With DFT (LDA), we obtain for a 2D sheet of FeNiTe (P3̄m1) (2 layers) a cleavage energy E_cl of 0.28 J/m².

With MACE-MPA-0+D3(BJ) (machine-learned potential), we obtain for a 2D sheet of Sn₃PtS₈ (R3̄m) (1 layer) a cleavage energy E_cl of 0.39 J/m².

With PET-OMat-S+D3(BJ) (machine-learned potential), we obtain for a 2D sheet of Sn₂SSe₃ (Pmn2₁) (1 layer) a cleavage energy E_cl of 0.35 J/m².

With rVV10, we obtain for a sheet of α-ZrNCl (Pmmn) (1 layer) a cleavage energy E_cl of 0.27 J/m².

With DFT (LDA), we obtain for a sheet of MgI2 (R-3m) (2 layers) a cleavage energy E_cl of 0.15 J/m².

Calculations on a 2D sheet of Sn₂Mo₂S₅Se₃ (Cm) (2 layers) with PET-MAD-S 1.6+D3(BJ) (machine-learned potential) yield a cleavage energy E_cl of 0.37 J/m².

With HSE06+D3, we obtain for a 2D sheet of B₇N₄P₃ (Cm) (1 layer) a cleavage energy E_cl of 0.26 J/m².

With r²SCAN+D3(BJ), we obtain for a 2D sheet of platinum(IV) selenide (PtSe₂) (R3̄m) (1 layer) a cleavage energy E_cl of 0.38 J/m².